Simulation summary

[PBE0-D3(BJ)/SMD//B3LYP-D4 with no outer waters and a literature proton hydration energy] the aqueous equilibrium [Cr(C2H3O2)(H2O)5]²⁺ ⇌ [Cr(C2H3O2)(OH)(H2O)4]⁺ + H⁺, ligand, in any protonation state: acetate (remark: the same calculation in ωB97M-V/SMD missed its lab check; the method's mean absolute error on like measurements is 4.1 log units): acid dissociation constant (pKa) at 25 °C = 0.4
[ωB97M-V/C-PCM//B3LYP-D4 with no outer waters and a literature proton hydration energy] aqueous equilibrium [Cd(C6H5O7)(H2O)5]⁻ ⇌ [Cd(C6H5O7)(OH)(H2O)]²⁻ + 3 H2O + H⁺, ligand, in any protonation state: citrate (remark: the same calculation in ωB97M-V/SMD missed its lab check): acid dissociation constant (pKa) at 25 °C = 10.5